Calculated properties

According to DFT-r2SCAN, LiBeP (#187) has a density of 2.075 g/cm^3, an average nearest-neighbor distance ⟨dNN⟩ of 2.352 Å, a cell length a of 3.809 Å, a c lattice constant of 2.990 Å and a mean Be-site bond distance (CN = 12) of 2.659 Å. Experimentally, LiBeP (anti-PbFCl type, P4/nmm) has a density of 1.98 g/cm³.

At the PET-OMat-S (machine-learned potential) level, Mg₃Rh₃In (#166) shows a mean atomic volume of 17.6 Å^3/atom.

At the rVV10 level, BeSe (#129) (-0.5% uniaxial strain along [100]) shows a strain energy of 0.185 meV atom⁻¹ and an applied uniaxial stress (σ > 0 for tension) of -0.600 GPa.

At the DFT-PBEsol level, YTiRh₂ (#123) shows a mean atomic volume of 16.8 Å^3/atom.

At the DFT-HSE06 level, ZnMn4S2Te3 (R3m) (on the lattice of ZnCd4S2Te3) shows a net magnetic moment μ of 2.00 Bohr magnetons per atom.

At the DFT-r2SCAN level, ZrSHCl (#160) shows a calculated bandgap energy of 2.45 eV.

At the r2SCAN+rVV10 level, NbNi2Al3 (P4/mmm) shows a density of states within about 0.4 eV of the Fermi energy of 0.411 states/eV per atom.

According to rVV10, TaCdI₄ (#12) has a ΔHf of -0.57 eV atom⁻¹.

At the DFT-HSE06 level, Y₂ZrO₃ (#139) shows a ΔHf of -2.66 eV atom⁻¹.

According to SevenNet-0 (machine-learned potential), PbNi₂Sn₂O₇ (#139) (remark: not the ground state) has a mean atomic volume of 12.4 Å^3/atom.

According to SevenNet-l3i5 (machine-learned potential), Mg₂TaAlB₈ (#191) has a lowest zone-center optical phonon frequency (negative if imaginary) of 65.33 cm^-1.

According to DFT (LDA), In₂Ga₃AlNP₅ (#8) (remark: doubtful: it includes the strain energy of another functional's geometry) has a ΔHf of -0.32 eV atom⁻¹.

According to AM05, K₂CaCdSb₂ (#115) (+1.2% uniaxial strain along [100]) has a strain energy of 0.577 meV atom⁻¹ and an applied uniaxial stress (σ > 0 for tension) of 0.478 GPa.

At the DFT-r2SCAN level, Y2ScIn2 (Immm) shows a calculated bandgap energy of 0.00 eV.

At the DFT-PBEsol level, 2H delafossite AgAlO₂ (-1% biaxial strain in the (0001) plane) shows a strain energy of 2.840 meV atom⁻¹ and a mean in-plane stress σ∥ (positive = tensile) of -3.870 GPa.

According to DFT-HSE06, BaAgAuF₆ (#5) (+6.75% shear strain between [001] and [010]) (remark: without LO-TO splitting) has a highest-frequency Γ mode without LO–TO splitting of 625 cm^-1.